First-principles data

When P₄Se₃S₃ (space group No. 4) is calculated with r2SCAN+D3(BJ), the formation energy from the elements is -0.15 eV/atom.

When the (1 1 0) surface of Rh₄PtAl₅ (space group No. 123) (film 6.2 angstroms in thickness) is calculated with BEEF-vdW, the workfunction is 4.97 eV.

When As(Te) (4-fold site) in CsAlTe₂ (space group No. 5) (1 out of 16) is calculated with r2SCAN (remark: doubtful: it includes the strain energy of another functional's geometry), the substitution energy E_sub is 1.54 eV.

We ran PET-MAD-S 1.6 (machine-learned potential) on Cs₂PaF₇ (space group No. 15) and found that its formation energy from the elements is -3.82 eV/atom.

When the (11-20) surface of Cs₂SnHgBr₆ (space group No. 148) (film 12.0 angstroms in thickness) is calculated with mBEEF (remark: doubtful: it includes the strain energy of another functional's geometry), the surface energy σ is 0.08 J/m².

When Sb(Si) in HP-clinoenstatite magnesium metasilicate (1 out of 12) is calculated with PBEsol, the substitution energy E_sub is 6.54 eV.

When the (101) surface of Ba3Ti2O6 (space group I4/mmm) (3.9 Å film) is calculated with r2SCAN, the workfunction is 2.45 eV.

When Vac(Te)× (site 1 of 7) in WMo₃STe₇ (space group No. 8) (24 atoms per supercell, pure elements as reference) is calculated with rVV10, the E_form is 2.50 eV.

When the (1 0 0) surface of SrZn₂P₂ (space group No. 139) (film 11.7 angstroms in thickness) is calculated with HSE06, the surface energy σ is 0.88 J/m².

We ran EV93 on the (0 1 0) surface of Li₂NiO₃ (space group No. 12) (film 12.6 angstroms in thickness) and found that its workfunction is 4.94 eV.

When the (0 0 1) surface of ZrVGe (space group No. 139) (film 21.6 angstroms in thickness) is calculated with LDA, the density of states within about 0.2 eV of the Fermi energy is 0.678 states/eV per atom.

When the (11-20) surface of AlGaN₂ (space group No. 156) (film 6.3 angstroms in thickness) is calculated with rSCAN (remark: doubtful: it includes the strain energy of another functional's geometry), the surface energy σ is 2.19 J/m².

We ran PET-MAD-S 1.6 (machine-learned potential) on Y(Mg)× in MgY₃Zn₄ (space group No. 166) (32 atoms per supercell, pure elements as reference) and found that its E_form is -0.12 eV.

We ran PBEsol on a neutral O vacancy (site 1 of 7) in Na2Ti6O13 (space group C2/m) (42-atom cell, from the pure elements) and found that its E_form is 5.80 eV.

We ran HSE06 on Gd5V2O12 (space group C2) and found that its calculated highest occupied to lowest unoccupied eigenvalue gap is 2.316 eV and its largest single-site spin moment (m_max) is 6.936 Bohr magnetons.

When PtAgBi₆ (space group No. 148) is calculated with r2SCAN (remark: doubtful), the density of states within about 0.4 eV of the Fermi energy is 0.463 states/eV per atom.

We ran r2SCAN on Vac(Si)× (site 1 of 3) in Ca₂RhPt₃Si₄ (space group No. 115) (40-atom host supercell) and found that its average displacement of first-nearest-neighbor atoms away from the defect site is 0.057 Å and its displacement d_max of the most displaced host atom is 0.080 Å.

When a neutral Cu-on-Rh antisite (site 1 of 3) in Rh3Ni3Cu2Al8 (space group P4/mmm) (32-atom cell, from the pure elements) is calculated with r2SCAN, the E_form is 1.54 eV.

When the (001) surface of CeAgSi2 (space group Cmcm) (6.2 Å film) is calculated with PBEsol+SOC, the surface energy σ is 1.42 J/m².

We ran HSE06 on the (0 1 0) surface of Mg₂CdZnS₄ (space group No. 8) (film 6.0 angstroms in thickness) and found that its E_vac − E_CBM is 3.04 eV.

We ran HSE03 on the (1 1 0) surface of Ta₂CN (space group No. 36) (film 8.2 angstroms in thickness) (remark: doubtful: it includes the strain energy of another functional's geometry) and found that its surface energy σ is 2.90 J/m².

We ran PBEsol on TiFe₂Co₅ (space group No. 139) and found that its unit cell dimension a is 3.852 Å and its length of lattice vector c is 12.02 Å.

When a neutral Hg vacancy in Cu2HgO4 (space group I41/amd) (28-atom cell) is calculated with r2SCAN+D4, the total spin magnetic moment of the cell is 2 Bohr magnetons and the largest single-site spin moment (m_max) is 0.340 Bohr magnetons.

We ran r2SCAN+D3(BJ) on La₂SnO (space group No. 129) and found that its calculated E_gap is 0.00 eV.

We ran MACE-MPA-0 (machine-learned potential) on Zr(Pt)× (next to 3 Se and 3 Te) in ZrPtSe₂Te₂ (space group No. 156) (36 atoms per supercell, pure elements as reference) (remark: doubtful: it includes the strain energy of another functional's geometry) and found that its E_form is -1.12 eV.

We ran r2SCAN on the (0 0 1) surface of Ti₅Co₆Ni (space group No. 71) (film 5.9 angstroms in thickness) and found that its density of states within about 0.2 eV of the Fermi energy is 1.022 states/eV per atom.

We ran r2SCAN on the (100) surface of Cd4FeOSe4 (space group I-4) (4.5 Å film) and found that its mean nearest-neighbour (NN) spacing is 2.334 Å, its z_max − z_min of the slab's atomic positions is 3.252 Å and its shortest interatomic contact is 2.183 Å.

When In₃GaP₂As₂ (space group No. 115) is calculated with r2SCAN+D3(BJ)-ATM, the calculated widest gap in the density of states around EF is 0.704 eV and the calculated highest occupied to lowest unoccupied eigenvalue gap is 0.704 eV.

We ran TASK on MnAg₃S₄ (space group No. 121) and found that its magnetic moment per atom is 0.25 Bohr magnetons per atom.

When Y3Sn4 (space group Cmcm) is calculated with PET-MAD-S 1.6 (machine-learned potential), the incompressibility is 61 GPa.

We ran MACE-MPA-0 (machine-learned potential) on Zn substituting for Al (site 2 of 2) in Al2PSb (space group Pmc21) (1 in 16) and found that its substitution energy E_sub is 0.32 eV.

When the (10-11) surface of CoCu (space group No. 166) (film 8.5 angstroms in thickness) is calculated with PBEsol, the magnetic moment per atom is 0.81 Bohr magnetons per atom.